DFT results

AlB2-type MgB2, Co-for-Mg substitution, 1-in-8 replacement by HSE06 hybrid DFT -> density of states within about 0.4 eV of the Fermi level 0.168 states/eV per atom
LaCoN3 (P-1, no. 2), (100) surface, slab thickness = 8.1 Å by DFT (PBEsol) -> electron affinity 2.5 eV
ZrIrGa2 (Cmcm, no. 63) by N12 (remark: doubtful: it includes the strain energy of another functional's geometry) -> formation energy -0.8 eV/atom
ZrNbMoN3 (P-3m1, no. 164), Sn-for-Mo substitution, 1-in-8 replacement by r2SCAN+D3(BJ) -> density of states within about 0.4 eV of the Fermi level 0.379 states/eV per atom